1. RhCuAl₂ (Pmm2), Cu-site Ag (Ag_Cu) (site 1 of 3), 1-in-6 replacement: PBEsol density of states within about 0.4 eV of the Fermi level 0.320 states/eV per atom
2. TaNbC2 (P3m1): PBEsol density of states within about 0.4 eV of the Fermi level 0.321 states/eV per atom
3. TaVN₂ (P6̄): RPBE density of states within about 0.4 eV of the Fermi level 0.249 states/eV per atom
4. In (indium) (R3̄m), neutral H interstitial (Hᵢ), 27-site supercell: vdW-DF-cx density of states within about 0.4 eV of the Fermi level 0.449 states/eV per atom
5. C15 ScIr2 (Fd-3m), Lu substituting for Sc, 1 in 8: PBE density of states within about 0.4 eV of the Fermi level 0.792 states/eV per atom
6. SiSn (R3m), Sn-site Sb (Sb_Sn) (next to 4 Sn), 1-in-16 replacement: LDA density of states within about 0.4 eV of the Fermi level 0.162 states/eV per atom
7. Ga3PAsSb (P3m1), Hg substituting for Ga (next to 1 As and 3 Sb), 1 in 12: revPBE density of states within about 0.4 eV of the Fermi level 0.107 states/eV per atom
8. Hf₂Ti₂NbN₅ (R3m), Hf-site Zr (Zr_Hf) (site 1 of 2), doped with 25% zirconium: r²SCAN density of states within about 0.4 eV of the Fermi level 0.370 states/eV per atom
9. TaNb₂MoAl₁₂ (Pmmm), neutral antisite Mo on the Nb sublattice (Mo_Nb), 32-site supercell: SCAN density of states within about 0.4 eV of the Fermi level 0.331 states/eV per atom
10. Sn2Si3 (C2/m), Al substituting for Sn (next to 1 Si and 3 Sn), 1 in 12: r²SCAN density of states within about 0.4 eV of the Fermi level 0.090 states/eV per atom
11. Ge₃Sb₂Se₆ (R3m): optB88-vdW density of states within about 0.4 eV of the Fermi level 0.188 states/eV per atom
12. Si₃C (P4̄m2): r2SCAN+rVV10 density of states within about 0.4 eV of the Fermi level 0.099 states/eV per atom
13. FeCr₂O₄ (iron(II) chromite) (Fd3̄m), neutral vacancy on the Fe sublattice (V_Fe), 28-site supercell: revPBE density of states within about 0.4 eV of the Fermi level 0.321 states/eV per atom, spin polarisation near the Fermi level 99.87 %, net spin moment of the cell 10 μB, largest spin moment on one atom 3.648 μB
14. Zr₂N (P4₂/mnm), N-site Se (Se_N), 1-in-8 replacement: PBEsol density of states within about 0.4 eV of the Fermi level 0.493 states/eV per atom
15. HfNbCN (R3m), Nb-site Bi (Bi_Nb), 1-in-7 replacement: PBEsol density of states within about 0.4 eV of the Fermi level 0.302 states/eV per atom
16. TaNb₅N₆ (R32), Nb-site Bi (Bi_Nb) (site 1 of 3), doped with 20% bismuth: PBEsol density of states within about 0.4 eV of the Fermi level 0.321 states/eV per atom
17. HfTaCN (R3m): PBE density of states within about 0.4 eV of the Fermi level 0.284 states/eV per atom
18. Sn2S2SeTe (P3m1), under -0.75% of biaxial strain in the (0001) plane (on the ordered crystal's own axes): revPBE+D3(BJ) density of states within about 0.4 eV of the Fermi level 0.278 states/eV per atom
19. Ge₂Si₃C₃Sn₂ (P3m1), Ge-site Al (Al_Ge) (4-fold site), doped with 16.7% aluminum: PBE+D3 density of states within about 0.4 eV of the Fermi level 0.115 states/eV per atom
20. Hf3CN2 (C2/c), F substituting for N (site 1 of 2), 1 in 12: r2SCAN+D3(BJ)-ATM density of states within about 0.4 eV of the Fermi level 0.239 states/eV per atom
21. CdSn₅O₆ (Pmm2): LDA density of states within about 0.4 eV of the Fermi level 0.134 states/eV per atom
22. FeSi-type AuBe: PBEsol density of states within about 0.4 eV of the Fermi level 0.228 states/eV per atom
23. HfZrC₂ (R3̄m): PBE density of states within about 0.4 eV of the Fermi level 0.158 states/eV per atom
24. NiAs-type scandium monotelluride, Te-site S (S_Te), 25% S-doped, under +1% (0001) epitaxial strain: PBE density of states within about 0.4 eV of the Fermi level 0.762 states/eV per atom